Calculated properties

Te at the As position (Te_As) (site 3 of 3) in Al2PAs (Pmm2) (1 in 6) was studied in HSE, where its calculated width of the largest electronic gap close to E_F equals 1.434 eV and its calculated energy separation between the highest filled and lowest empty states equals 0.000 eV.
MgLu2TiO6 (P21/c) was studied in r2SCAN50, where its calculated width of the largest electronic gap close to E_F equals 8.531 eV and its calculated energy separation between the highest filled and lowest empty states equals 8.531 eV.